1. orthorhombic Na$_{2}$LiTlI$_{4}$ (space group Cmmm, no. 65), (010) plane strained biaxially by +0.5%: PBEsol static dielectric constant ε$_{0}$ 13.3
2. monoclinic MgCu$_{2}$SiS$_{2}$Se$_{2}$ (space group C2, no. 5): r2SCAN static dielectric constant ε$_{0}$ 8.8